First-principles data

perovskite SrZrO3 supercell of 8 formula units with 1 Zr replaced by Al and 1 H added interstitially, lowest arrangement found, stress-free, space group P1 by r2SCAN+rVV10 (remark: not checked against measurements) → effective coordination number of Zr 5.9, largest displacement of Zr from its ideal site 0.10 Å, mean bond length of Al 1.960 Å, shortest bond of Al 1.925 Å, effective coordination number of Al 6, largest displacement of Al from its ideal site 0.02 Å
vacancy-containing ZrO2, antipolar o-phase (Pbca), 1.56% of O lattice sites unoccupied without compensation, clamped to the polar phase's (111) plane at -2% biaxial strain, in its own lowest orientation, Zr32O63 cell by r2SCAN+rVV10 → effective coordination number of Zr 6.7, mean bond length of Zr 2.134 Å, effective coordination number of O 3.4, mean bond length of O 2.132 Å